HSE06 gives ordered Mg0.4Zn0.6O (I-4m2, tetragonal) (at 6 GPa) a theoretical band gap of 3.24 eV. Experimentally, Mg0.4Zn0.6O (alloy, wurtzite, P63mc) has an optical gap of 4.35 eV (film, 298 K, direct-gap plot, excitonic edge, barrier layer, optical transmittance).